Computed values

According to r²SCAN+SOC, PtPdZnGa (space group P4mm) (on the lattice of PtPdAgGa) has a N(E) within ~0.2 eV of EF of 0.292 states/eV per atom and a mean Fermi speed of 8.043 10⁵ m/s.